DFT results

Task: estimate the DFT (r2SCAN) result for BaGa(BO3)F2 (space group P63/m).
Answer: in-plane (ab) electron effective mass 0.50 m_0 and c-axis electron effective mass 0.51 m_0

Q: What does r2SCAN+U give for RbFeIrO6 (space group C2)?
A: The me*[100] is 2.8 m_0, the electron effective mass along [010] is 4.7 m_0 and the out-of-plane (⊥ ab) electron effective mass m* is 11 m_0.